When MnRhAu₂ [I-4m2] is calculated with r²SCAN, the Mn 3d electron count per atom (filled states) is 5.5, the centroid of the occupied Mn 3d PDOS (EF = 0) is -3.01 eV, the Rh 4d electron count per atom (filled states) is 8.6, the centroid of the occupied Rh 4d PDOS (EF = 0) is -1.66 eV, the Au 5d electron count per atom (filled states) is 9.7 and the centroid of the occupied Au 5d PDOS (EF = 0) is -4.63 eV.
When La₄SnSeS₂ [P2/m] is calculated with r2SCAN+rVV10, the elastic constant C46 is 23.3 GPa.
We ran r²SCAN on ZrPdCu₂ [Pmmn] and found that its average Bader volume of Zr is 13.0 Å³, its average Bader volume of Pd is 18.5 Å³ and its average Bader volume of Cu is 14.0 Å³.
When Ca₃Hf₃WN₈ [R-3m] is calculated with r²SCAN, the theoretical bandgap is 0.77 eV.